First-principles data

| Crystal | Symmetry | Method | Calculated band gap [eV] |
|---|---|---|---|
| hexagonal MoWTe<sub>4</sub> | P-6m2 | GW (G0W0@PBE) | 1.1 |